DFT results

Formula	Case	Functional	Remark	Result
Hf2Si2O5N2 with an amorphous structure	reaction Si-N + NH3 → Si-NH2 + H-N of one molecule with one Si-N bond, at one 1.69 Å bond picked as typical, with the attacked Si bonded to 2 O and 2 N, and the leaving N to 3 Si at angles of 120° and 151° to the bond, in the product	r²SCAN+rVV10	a learned potential made the glass; other bonds change too; the attacked bond doesn't fully break	Bader charge of the attacked Si 3.17 e; Bader charge of the leaving N -2.02 e; Bader charge of the molecule's N -1.72 e; Bader charge of the transferred H 0.44 e
alpha-Al2O3	hydrogen–hydrogen complex (H_{i}–H_{i}), charge 0, atom: O with 4 Al at 1.87 to 2.01 Å, 1.8 Å from the defect	DFT (r2SCAN)	-	Bader charge of O (ground state) -1.66 e; change in the Bader charge of O (from the perfect crystal) 0.01 e